Simulation summary

According to r2SCAN, TiAgIr2 (space group P4/mmm) (remark: without LO-TO splitting) has a maximum zone-center phonon frequency (no LO-TO splitting) of 221 cm⁻¹.